At the PBEsol level, ThFe4Al8 [I4/mmm] shows a magnetic moment of 0.39 μB/atom.

According to rSCAN, Ni [Fm-3m] has a magnetic moment of 0.69 μB/atom. Measurements on Ni (Fm-3m) find a saturation moment per atom of 0.606 μB (fcc, 0 K).

According to PBEsol, MnPtAgGe [F-43m] (on the lattice of MnCoAgGe) has a magnetic moment of 0.98 μB/atom.

At the LDA level, rubidium cobalt fluoride (RbCoF3) [Pm-3m] shows a magnetic moment of 0.00 μB/atom.

According to PBE, CrTiCN [Cm] (+3.6% uniaxial strain along [010], other dimensions held) has a magnetic moment of 0.00 μB/atom.

According to PBEsol, La2FeO4 [I4/mmm] has a magnetic moment of 0.41 μB/atom.

According to PBEsol, MnFe2Ni9 [Cmmm] (at 9 GPa) has a magnetic moment of 1.18 μB/atom.

At the PBE level, FeI3O9 [P6_3] (+1.6% uniaxial strain along [0001]) (remark: not the ground state; doubtful) shows a magnetic moment of 0.38 μB/atom.

According to LDA, MoReTe4 [P-6m2] has a magnetic moment of 0.03 μB/atom.

According to PBE, MnCo [P4/mmm] (-3% biaxial strain in the (110) plane, other dimensions held) has a magnetic moment of 0.38 μB/atom.

According to PBE, CoZnO2 [P3m1] (spins ferromagnetic) has a magnetic moment of 0.75 μB/atom.

According to PBEsol, Fe4N [Pm-3m] (+1% uniaxial strain along [001], other dimensions held) (remark: doubtful) has a magnetic moment of 1.63 μB/atom. Experiment gives unstrained Fe4N (γ' perovskite-type, Pm-3m) a saturation moment per atom of 1.74 μB (powder, 80 K, saturation magnetization).